First-principles data

When W₃₅C₃₇ (Cm) is calculated with LDA, the shear modulus is 279 GPa and the Young's modulus of elasticity is 682 GPa.
When TaGeAs (C2/m) is calculated with r2SCAN, the shear modulus is 82 GPa and the Young's modulus of elasticity is 202 GPa.
When Mg₇Hg₈TcSe₈S₈ (R3m) is calculated with r²SCAN+rVV10, the shear modulus is 14 GPa and the Young's modulus of elasticity is 39 GPa.
When GaTi₃₆O₁₈ (P3m1) is calculated with r2SCAN, the shear modulus is 118 GPa and the Young's modulus of elasticity is 294 GPa.